Simulation summary

Calculations on Co₇Pd₃ [P3m1, #156] (+1% uniaxial strain along [1-100]) with PBE yield a mean transverse normal strain of -0.305 %.
With r²SCAN, we obtain for SnGeSi [P3m1] (-2% uniaxial strain along [11-20]) a mean transverse normal strain of 0.426 %.
With PBEsol, we obtain for rhombohedral bismuth (+3% uniaxial strain along [1-100]) (remark: doubtful: the cells may differ in a second way, such as a distortion that only some of them made, so their differences needn't come from the stated change) a mean transverse normal strain of -1.712 %.
With PBE, we obtain for LaGdO₂S [P3m1, #156] (-3% uniaxial strain along [11-20]) a mean transverse normal strain of 0.958 %.
Calculations on ordered WS₁.₅Te₀.₅ [P3m1, #156] (-2.4% uniaxial strain along [1-100]) with PBE+D3(BJ) yield a mean transverse normal strain of 0.403 %.
Calculations on TaWCo6 [P4/mmm] (-1.2% uniaxial strain along [110]) with PBE yield a mean transverse normal strain of 0.297 %.
Calculations on CuPt-ordered GaP₀.₅As₀.₅ [R3m, #160] (+3% uniaxial strain along [0001]) with PBE yield a mean transverse normal strain of -0.463 %.
With PBE, we obtain for ordered In₀.₈Ga₀.₂Sb [R3m, #160] (+0.5% uniaxial strain along [11-20]) a mean transverse normal strain of -0.133 %.
With r²SCAN, we obtain for beta-Fe₂PO₅ (+1% uniaxial strain along [110]) a mean transverse normal strain of -0.347 %.
Calculations on LaNi₄Cu [P-6m2, #187] (+1% uniaxial strain along [0001]) with PBEsol yield a mean transverse normal strain of -0.303 %.
Calculations on ScTaSbP [P-6m2] (+2.4% uniaxial strain along [1-100]) with PBEsol yield a mean transverse normal strain of -0.814 %.
Calculations on TmZrSb [I4/mmm, #139] (+3.6% uniaxial strain along [110]) with PBEsol yield a mean transverse normal strain of -0.518 %.
Calculations on 1T-tin(IV) selenide (-1.5% uniaxial strain along [1-100]) with PBE+D3(BJ) yield a mean transverse normal strain of 0.478 %.
With PBEsol, we obtain for TiMoC [P3m1] (-0.5% uniaxial strain along [0001]) a mean transverse normal strain of 0.108 %.
Calculations on α-silicon nitride [P31c, #159] (-1% uniaxial strain along [11-20]) with PBEsol yield a mean transverse normal strain of 0.258 %.
Calculations on BiCrO3 [R32] (-3% uniaxial strain along [0001]) with PBEsol yield a mean transverse normal strain of 0.952 %.
Calculations on L11 NiCu (-0.8% uniaxial strain along [1-100]) with LDA (remark: doubtful) yield a mean transverse normal strain of 0.250 %.
Calculations on Ba₄PbTi₅O₁₅ [P4/mmm, #123] (-1.5% uniaxial strain along [110]) with r²SCAN yield a mean transverse normal strain of 0.358 %.
Calculations on MgCo₆P₄ [P-6m2, #187] (+2% uniaxial strain along [0001]) with r²SCAN yield a mean transverse normal strain of -0.597 %.
With PBEsol, we obtain for AlBN₂ [P3m1, #156] (-3% uniaxial strain along [11-20]) a mean transverse normal strain of 0.834 %.
With PBE, we obtain for PtCoOSe [R3m] (-3% uniaxial strain along [11-20]) a mean transverse normal strain of 0.919 %.
With PBEsol, we obtain for ordered Cd₀.₅Zn₀.₅Se [P3m1, #156] (+0.5% uniaxial strain along [0001]) a mean transverse normal strain of -0.156 %.
With PBEsol, we obtain for Al2PAs [P-4m2] (+1% uniaxial strain along [110]) a mean transverse normal strain of -0.335 %.
With PBE, we obtain for Pd₅B [I4/mmm, #139] (-2.4% uniaxial strain along [110]) a mean transverse normal strain of 0.851 %.